Calculations on the band of the C-H stretch of CH bonded to two O (one mode per cell) at the reacting site after the step O-Ru(C5H5)* + HCOOH → O-Ru(O2CH)* + CpH (earlier: RuCp2 binds at O-H and loses Cp as CpH) on (101) surface of α-cristobalite SiO₂ with 4.9 Q³ silanols/nm² (1.6 nm² cell) with rev-vdW-DF2 (remark: the product may have lower forms) yield an average bond length for the stretching mode of 1.102 Å.